Calculated properties

formula & system & functional & remark & lg(k$_{fwd}$/s⁻¹) at 200 °C & lg(k$_{fwd}$/s⁻¹) at 300 °C & lg(k$_{fwd}$/s⁻¹) at 400 °C \\
\hline
reaction Ru(C6H6)(chd)* → Ru(chd)* + C6H6* on Ru(0001) precovered with 7.5 O per nm² & 1.59 nm² cell, chd: 1,3-cyclohexadiene & harmonic transition-state theory on optB88-vdW//rev-vdW-DF2 & the same calculation in rev-vdW-DF2 missed its lab check on clean surfaces' barriers; DFT didn't follow the whole path; the saddle is mainly another motion than the bond's breaking; may be too fast, as any rise to the separated fragments isn't counted & 1.2 & 3.1 & 4.5 \\